Computed values

* SrBiF7 (P2_1/m, no. 11): r²SCAN root mean square displacement (RMSD) of Sr along the crystallographic a axis at 298 K 0.107 angstrom, u_rms(Sr) along b at 298 K 0.102 angstrom, rms displacement of Sr along c at 298 K 0.089 angstrom, root mean square displacement (RMSD) of Bi along the crystallographic a axis at 298 K 0.084 angstrom, u_rms(Bi) along b at 298 K 0.085 angstrom, rms displacement of Bi along c at 298 K 0.081 angstrom
* Zn4P6N12S (I-43m, no. 217): r²SCAN total (electronic + ionic) dielectric constant 8.1
* MgCr2Ge4O12 (C2, no. 5): r2SCAN+U and HSE06 max. thickness-shear k² 3.7 %, largest thin-film piezoelectric coefficient e_31,f 0.57 C/m2, (e_31,f²/ε)_max 4.4 GPa
* Tl3PbBr5 (P212121): r2SCAN and r2SCAN+rVV10 high-frequency dielectric constant 5.27, ε_ionic 18.5, refractive index n 2.30, linear birefringence 0.023, sub-bandgap reflectance 0.155, electronic dipole polarizability 40.7 Å³ per formula unit